DFT results

With rev-vdW-DF2, we obtain for Cu replacing one Si atom at a depth of 3.1 Å in Ni-terminated δ-Ni₂Si(100) (lattice parameters b < a < c) (remark: this method missed its lab check on pure metals) a seg. energy (ref. like site at depth 3.5 Å, negative favors this site) of 0.18 eV. Calculations on Cd substituting for Mo at the unstable stacking fault for 1/2[111̄] slip on (112) in Mo in Im3̄m, #229 with r2SCAN (remark: not checked against measurements) yield an E_seg at the site nearest the fault plane, negative for binding of -0.849 eV. With RPBE on r2SCAN geometries, we obtain for Ga substituting for Ru at the (101̄1) coherent twin boundary in Ru in P6₃/mmc, #194 (remark: not checked against measurements) a segregation energy E_seg at the fault-plane site with the smaller atomic volume, negative if segregation is favourable of -0.433 eV. Calculations on magnesium on a scandium site at an antiphase domain boundary lying on (111) in Al₃Sc in Pm3̄m, #221 (displacement vector 1/2[11̄0]) with PBEsol on rescaled r2SCAN geometries (VASP) (remark: not checked against measurements; the reference site may not be converged) yield an E_seg at the site nearest the fault plane, negative for binding of -0.485 eV. Calculations on tellurium on a silicon site at an antiphase domain boundary lying on (110) in CSi in F4̄3m, #216 (after a lateral shift from the ideal structure, charge state 0) with HSE06 on r2SCAN geometries (remark: not checked against measurements; the cell has little or no gap; the reference site may not be converged; the charge may not stay on the guest) yield an E_seg at the site nearest the fault plane, negative for binding of -1.184 eV. With rev-vdW-DF2, we obtain for the Co/Si-terminated CoSi(100) slab with As substituted for one of its top-layer Si atoms (remark: this method missed its lab check on pure metals) a seg. energy (ref. like site at depth 4.4 Å, negative favors this site) of -1.49 eV. Calculations on Pt substituting for Rh at the unstable stacking fault for 1/6[112̄] slip on (111) in Rh in Fm3̄m, #225 with PBEsol on r2SCAN geometries (remark: not checked against measurements) yield an E_seg at the site nearest the fault plane, negative for binding of -0.056 eV. Calculations on chlorine replacing one molybdenum atom 1.2 Å beneath the silicon-terminated (101̄1) face of hexagonal MoSi₂ (structural relaxation displaces chlorine from the site) with rev-vdW-DF2 (remark: this method missed its lab check on pure metals; metastable, as the impurity lies lower away from the site; reference state: a host atom moved far off its site) yield a seg. energy (ref. like site at depth 4.6 Å, negative favors this site) of -3.86 eV. With PBEsol on rescaled r2SCAN geometries (VASP), we obtain for B on Ga's site at the coherent twin boundary on (111) in GaAs in F-43m (a rotation twin, charge 0) (remark: not checked against measurements) an E_seg at the site nearest the fault plane, negative for binding of 0.041 eV and a minimum segregation energy among sites near the fault, negative if attractive of -0.014 eV. Calculations on Na occupying an interstitial site at a (0001) extrinsic fault in GaN in P6₃mc, #186 (defect charge of +1) with PBEsol on r2SCAN geometries (remark: not checked against measurements) yield an energy of segregation from the guest's lower-energy side of the polar fault to its preferred site within or next to the fault (negative when bound) of 0.284 eV. With RPBE on r2SCAN geometries, we obtain for Zr_Cu at the (111) intrinsic stacking fault in Cu in Fm3̄m, #225 (remark: not checked against measurements) an E_seg at the site nearest the fault plane, negative for binding of -0.025 eV. Calculations on Ga substituting for In at the (111) coherent twin boundary in InP in F4̄3m, #216 (rotational twin, charge state 0) with r2SCAN (VASP) (remark: not checked against measurements) yield an E_seg at the site nearest the fault plane, negative for binding of 0.018 eV and a minimum segregation energy among sites near the fault, negative if attractive of 0.001 eV. With PBEsol on r2SCAN geometries, we obtain for Fe substituting for Pt at the unstable stacking fault for 1/6[112̄] slip on (111) in Pt in Fm3̄m, #225 (remark: not checked against measurements) an E_seg at the site nearest the fault plane, negative for binding of 0.031 eV and a minimum segregation energy among sites near the fault, negative if attractive of -0.027 eV. Calculations on C substituting for Ge at the (111) coherent twin boundary in Ge in Fd3̄m, #227 (defect charge of 0) with HSE06 on r2SCAN geometries (VASP) (remark: not checked against measurements) yield an E_seg at the site nearest the fault plane, negative for binding of 0.033 eV and a minimum segregation energy among sites near the fault, negative if attractive of -0.014 eV.